Simulation summary

NiMgGe (space group P4/nmm) (in the NiAlGe lattice) was studied in r²SCAN, where its mean distance to the nearest neighbour equals 2.409 Å and its mean distance from the Mg site to its 10 nearest neighbours equals 2.720 Å.
Within r²SCAN, OsGaTl (space group I4mm) (in the OsGaAl lattice) is found to have a mean distance to the nearest neighbour of 2.566 Å and a mean distance from the Tl site to its 10 nearest neighbours of 2.677 Å.
KScTe2 (space group P63/mmc) (on the lattice of RbScTe2) was studied in r²SCAN, where its mean distance to the nearest neighbour equals 3.140 Å and its mean distance from the K site to its 6 nearest neighbours equals 3.600 Å.
Within r²SCAN, RuPt (space group P$\bar{3}$m1) (in the RuNi lattice) is found to have a mean distance to the nearest neighbour of 2.481 Å and a mean distance from the Pt site to its 12 nearest neighbours of 2.611 Å.